Crystal; Symmetry; System; Method; Cell volume per atom [Å³/atom]
KAgN2S6; R3m; -; DFT-r2SCAN; 22.3
TiPt6Pd; P4/mmm; under an applied pressure of 10 GPa; rMS-RPBEl; 14.3
ordered CdSe0.5Te0.5; R3m; -; DFT-PBEsol; 31.2
KNaS; P4/nmm; -; DFT-r2SCAN; 25.8
As2OS2; Cmc21; -; rVV10; 20.4
V3Te2; I4/mmm; -; DFT (LDA); 18.6
ordered ZnSe0.125Te0.875; P3m1; biaxial ε∥ = -3%, (10-10) plane; Stillinger-Weber (force field); 26.8
Ga3PN2; Cmc2_1; -; DFT-r2SCAN; 13.9
NaSr2InI6; R3; -; MACE-MPA-0 (machine-learned potential); 46.6
NiFBr; P2_1/m; -; r²SCAN+rVV10; 18.0
ordered EuSe0.5Te0.5; Pmmn; -; PET-OMat-S (machine-learned potential); 32.0
TaMoAs2; Imm2; -; DFT (LDA); 16.1